Calculated properties

Calculations on aqueous-phase Ge–H hydrolysis of GeH3-H by H2O (direct pathway with no adduct intermediate, in pure water, 3 extra water molecules treated explicitly) with ωB97M-V/C-PCM//B3LYP-D4 (remark: this method missed its lab check; ωB97M-V's barriers for Ge and SiGe are far above those from measured etch rates) yield an effective activation Gibbs energy at 25 °C (maximum rise above the lowest preceding minimum, reactants included) of 197.1 kJ/mol and a log10 of the pseudo-first-order Eyring rate constant per bond in s⁻¹ at 25 °C in pure water of -21.7. Calculations on aqueous-phase scission of the indium–oxygen bond in In(OH)2(H2O)-OIn(OH)2(H2O) (a molecular model for In2O3) by HCl (3 extra explicit H2O, [preassociated etchant] = 1 M, via initial coordination of the entering group to the metal) with PBE0-D3(BJ)/SMD//B3LYP-D4 (remark: this method missed its lab check; the metal has fewer neighbors than in many solids, so may react far more easily than its film; the metal may hold too few waters; ωB97M-V's barriers on metals are below measured ones; forms with a further bridge, which can be much lower, were left out) yield an effective activation Gibbs energy at 25 °C (maximum rise above the lowest preceding minimum, reactants included) of 28.7 kJ/mol and a log10(k_Eyring/s⁻¹) per bond at 25 °C with 1 mol/L pre-associated etchant of 7.8. Calculations on the aqueous oxidation of the Si-Si bond of SiH2(OH)-SiH2PH2 (a cluster model of phosphorus-doped silicon) by HO2⁻ (3 further explicit waters, etchant at 1 mol/L, multistep oxidation) with DLPNO-CCSD(T)/CBS//B3LYP-D4 plus ωB97M-V/SMD solvation (remark: this method missed its lab check) yield an effective activation Gibbs energy at 25 °C (maximum rise above the lowest preceding minimum, reactants included) of 36.9 kJ/mol and a base-10 logarithm of the per-bond Eyring rate in s⁻¹ at 25 °C and an etchant concentration of 1 mol L⁻¹ of 6.3. With ωB97M-V/SMD//B3LYP-D4, we obtain for the attack by the O atom of aqueous NH2OH on TiO2 (modeled by the Ti(OH)3-OTi(OH)3 cluster) with rupture of the Ti–O bond (pathway other than the lowest located, new ligand first coordinates at the metal center, 3 additional waters treated explicitly, 1 molar etchant) (remark: this method missed its lab check; the metal has fewer neighbors than in many solids, so may react far more easily than its film; the metal may hold too few waters; ωB97M-V's barriers on metals are below measured ones; forms with a further bridge, which can be much lower, were left out) an effective activation Gibbs energy at 25 °C (maximum rise above the lowest preceding minimum, reactants included) of 43.2 kJ/mol. With PBE0-D3(BJ)/SMD//B3LYP-D4, we obtain for the aqueous cleavage of the Si-O bond of Si(OSi(OH)3)2F-OSi(OH)3 (a cluster model of SiO2) by HF2⁻ (3 extra explicit H2O, [etchant] = 1 M, associative pathway) (remark: this method missed its lab check) an effective activation Gibbs energy at 25 °C (maximum rise above the lowest preceding minimum, reactants included) of 56.8 kJ/mol and a base-10 logarithm of the per-bond Eyring rate in s⁻¹ at 25 °C and an etchant concentration of 1 mol L⁻¹ of 2.8. Calculations on cleavage of the Si–O bond in Si(CH3)2(OH)-OSiH3, a molecular model of low-k organosilicate glass, by aqueous HF (3 extra explicit H2O, [etchant] = 1 M, associative pathway) with PBE0-D3(BJ)/SMD//B3LYP-D4 (remark: this method missed its lab check) yield an effective activation Gibbs energy at 25 °C (maximum rise above the lowest preceding minimum, reactants included) of 84.2 kJ/mol and a base-10 logarithm of the per-bond Eyring rate in s⁻¹ at 25 °C and an etchant concentration of 1 mol L⁻¹ of -2.0. Calculations on aqueous-phase scission of the silicon–oxygen bond in Si(OSiH3)(OH)2-OSiH3 (a molecular model for SiO2) by H3PO4 (3 extra explicit H2O, [etchant] = 1 M, associative pathway) with ωB97M-V/SMD//B3LYP-D4 (remark: this method missed its lab check) yield an effective activation Gibbs energy at 25 °C (maximum rise above the lowest preceding minimum, reactants included) of 69.4 kJ/mol, a base-10 logarithm of the per-bond Eyring rate in s⁻¹ at 25 °C and an etchant concentration of 1 mol L⁻¹ of 0.6 and a log_10 of the per-bond second-order Eyring rate constant (M⁻¹ s⁻¹) at 25 °C in the dilute limit of 0.6. With ωB97M-V/C-PCM//B3LYP-D4, we obtain for the aqueous cleavage of the Sn-O bond of Sn(OH)3-OIn(OH)2(H2O) (a cluster model of an oxide of In, Ga, Zn or Sn, such as IGZO or ITO) by oxalic acid (3 further explicit waters, etchant at 1 mol/L, a path on which the metal first binds the new group) (remark: this method missed its lab check; the metal has fewer neighbors than in many solids, so may react far more easily than its film; the metal may hold too few waters; ωB97M-V's barriers on metals are below measured ones; forms with a further bridge, which can be much lower, were left out) an effective activation Gibbs energy at 25 °C (maximum rise above the lowest preceding minimum, reactants included) of 74.9 kJ/mol and a base-10 logarithm of the per-bond Eyring rate in s⁻¹ at 25 °C and an etchant concentration of 1 mol L⁻¹ of -0.3. Calculations on the aqueous cleavage of the Ge-O bond of Ge(OH)F2-OGe(OH)3 (a cluster model of GeO2) by H2O2 (keeping its O-O bond) (3 further explicit waters, etchant at 1 mol/L, associative path) with PBE0-D3(BJ)/SMD//B3LYP-D4 (remark: this method missed its lab check) yield an effective activation Gibbs energy at 25 °C (maximum rise above the lowest preceding minimum, reactants included) of 34.4 kJ/mol and a base-10 logarithm of the per-bond Eyring rate in s⁻¹ at 25 °C and an etchant concentration of 1 mol L⁻¹ of 6.8. With PBE0-D3(BJ)/SMD//B3LYP-D4, we obtain for the aqueous cleavage of the Si-As bond of SiH2(OH)-AsH2 (a cluster model of arsenic-doped silicon) by HF2⁻ (3 extra explicit H2O, [etchant] = 1 M, associative pathway) (remark: this method missed its lab check) an effective activation Gibbs energy at 25 °C (maximum rise above the lowest preceding minimum, reactants included) of 47.3 kJ/mol and a base-10 logarithm of the per-bond Eyring rate in s⁻¹ at 25 °C and an etchant concentration of 1 mol L⁻¹ of 4.5. Calculations on hydrolytic cleavage of the tantalum–oxygen bond of the Ta2O5 model compound TaO(OH)2-OTaO(OH)2 facilitated by aqueous NH3 (microsolvated by 3 additional H2O, c(etchant) = 1 mol/L, bond hydrolysis) with ωB97M-V/C-PCM//B3LYP-D4 (remark: this method missed its lab check; rough, as its top isn't a saddle; the metal has fewer neighbors than in many solids, so may react far more easily than its film; the metal may hold too few waters; ωB97M-V's barriers on metals are below measured ones; forms with a further bridge, which can be much lower, were left out) yield an effective activation Gibbs energy at 25 °C (maximum rise above the lowest preceding minimum, reactants included) of 102.2 kJ/mol and a base-10 logarithm of the per-bond Eyring rate in s⁻¹ at 25 °C and an etchant concentration of 1 mol L⁻¹ of -5.1. Calculations on the aqueous Si(NHSiH3)(OSiH3)(OH)-OSiH3 + HF + H3O⁺ reaction (Si–O cleavage, silicon oxynitride cluster model) (associative reaction path, 1 M etchant as a preformed complex, 3 added explicit waters) with PBE0-D3(BJ)/SMD//B3LYP-D4 (remark: this method missed its lab check) yield an effective activation Gibbs energy at 25 °C (maximum rise above the lowest preceding minimum, reactants included) of 43.5 kJ/mol and a log10(k_Eyring/s⁻¹) per bond at 25 °C with 1 mol/L pre-associated etchant of 5.2. Calculations on aqueous-phase scission of the tin–oxygen bond in Sn(OH)3-OSn(OH)3 (a molecular model for SnO2) by H2SO4 (3 extra explicit H2O, [preassociated etchant] = 1 M, via initial coordination of the entering group to the metal) with PBE0-D3(BJ)/SMD//B3LYP-D4 (remark: this method missed its lab check; the metal has fewer neighbors than in many solids, so may react far more easily than its film; the metal may hold too few waters; ωB97M-V's barriers on metals are below measured ones; forms with a further bridge, which can be much lower, were left out) yield an effective activation Gibbs energy at 25 °C (maximum rise above the lowest preceding minimum, reactants included) of 48.2 kJ/mol and a log10(k_Eyring/s⁻¹) per bond at 25 °C with 1 mol/L pre-associated etchant of 4.3. Calculations on the wet-etch step in which aqueous HF2⁻ and NH4⁺ together break the Ge-Si bond of the SiGe model Ge(SiH3)(OH)2-SiH3 (associative reaction path, 1 M etchant as a preformed complex, 3 added explicit waters) with PBE0-D3(BJ)/SMD//B3LYP-D4 (remark: this method missed its lab check; ωB97M-V's barriers for Ge and SiGe are far above those from measured etch rates) yield an effective activation Gibbs energy at 25 °C (maximum rise above the lowest preceding minimum, reactants included) of 130.0 kJ/mol and a log10(k_Eyring/s⁻¹) per bond at 25 °C with 1 mol/L pre-associated etchant of -10.0. With r2SCAN-D4/SMD//B3LYP-D4, we obtain for the aqueous cleavage of the In-As bond of In(OH)2(H2O)-AsH2 (a cluster model of InAs) by acid hydrolysis with H3O⁺ (3 further explicit waters, etchant at 1 mol/L, hydrolysis) (remark: this method missed its lab check; the metal has fewer neighbors than in many solids, so may react far more easily than its film; the metal may hold too few waters; ωB97M-V's barriers on metals are below measured ones) an effective activation Gibbs energy at 25 °C (maximum rise above the lowest preceding minimum, reactants included) of 92.3 kJ/mol and a base-10 logarithm of the per-bond Eyring rate in s⁻¹ at 25 °C and an etchant concentration of 1 mol L⁻¹ of -3.4. Calculations on the aqueous cleavage of the Si-C bond of Si(OH)3-CH2SiH3 (a cluster model of SiC or SiCO) by acid hydrolysis with H3O⁺ (1 further explicit water, etchant at 1 mol/L, an alternative to the lowest path found, direct path with no adduct) with DLPNO-CCSD(T)/CBS//B3LYP-D4 plus ωB97M-V/SMD solvation (remark: this method missed its lab check; with so few waters the separated reactants lie too high, so the etchant seems too reactive) yield an effective activation Gibbs energy at 25 °C (maximum rise above the lowest preceding minimum, reactants included) of 156.6 kJ/mol.